HSE06 run on MgZnSe2 (P-4m2), platinum dopant on a zinc site (Pt_Zn), an ordered alloy finished: nearest-neighbour distance dNN of Pt (neighbour: Se), charge -2 = 2.40 Å, platinum displacement from the lattice site in the -2 charge state = 1.29 Å